hexagonal YAuSi (P63mc) by SCAN (remark: doubtful) -> formation energy -1.08 eV per atom
InAlPSb (P3m1) by r2SCAN -> formation energy -0.34 eV per atom
WC-type tantalum carbide by LDA -> formation energy -0.26 eV per atom; vs measured: TaC (rock-salt, Fm-3m): formation enthalpy = -144.8 kJ/mol (298 K)
Ta4Nb2Mo3W3 (I4/mmm) by r2SCAN+SOC (remark: doubtful: it includes the strain energy of another functional's geometry) -> formation energy -0.12 eV per atom
trigonal CaMgVI6 (P312) by r2SCAN+D3(BJ)-ATM -> formation energy -1.54 eV per atom
orthorhombic ordered Rb0.5Li0.5Br (Immm) by r2SCAN+SOC -> formation energy -1.95 eV per atom
Ga5Al3TeSe7 (P3m1) by LDA (remark: doubtful: it includes the strain energy of another functional's geometry) -> formation energy -0.58 eV per atom
rhombohedral ordered AlP0.6As0.2Sb0.2 (R3m) by r2SCAN+rVV10 -> formation energy -0.56 eV per atom
orthorhombic W2Co3Al (Cmmm) by PBEsol -> formation energy -0.12 eV per atom
tetragonal XeCl2 (xenon dichloride) (I4/mmm) by rVV10 -> formation energy -0.11 eV per atom
monoclinic ordered PbS0.75Te0.25 (C2/m) by r2SCAN -> formation energy -0.62 eV per atom
orthorhombic ordered Sn0.5Ge0.5AsSe (Pnna) by LDA -> formation energy -0.12 eV per atom
monoclinic ordered Al0.5In0.5As0.25Sb0.75 (C2) by LDA -> formation energy -0.19 eV per atom
tetragonal LaAgMg5 (P4/mmm) by HSE06 -> formation energy -0.10 eV per atom
monoclinic In4P3N (Cm) by r2SCAN -> formation energy -0.18 eV per atom
rhombohedral Au3In4 (R-3m) by HSE06 (remark: doubtful: it includes the strain energy of another functional's geometry) -> formation energy -0.17 eV per atom